Computed values

crystal & system & theory & remark & quadrupole coupling C_Q of ¹¹⁵In [MHz] & field-gradient asymmetry η \\
\hline
a-InGaZnO$_{4}$ & In atom (bonded to 6 O at 2.12 to 2.52 Å), non-defective cell, melt-quench realization 6 & r2SCAN & such values missed their lab check, which had only other elements; a learned potential made the glass & -182 & 0.52 \\